Computed values

orthorhombic Fe<sub>2</sub>OS<sub>2</sub>Sr [Pmmn], Ga incorporated on the Fe sublattice, 12.5% Ga substitution by r2SCAN (remark: not the ground state) => lattice constant a 3.814 Å, lattice constant b 9.389 Å, lattice constant c 6.381 Å, mean distance from the doped site to its nearest neighbour 1.822 Å, change in volume per atom 0.626 %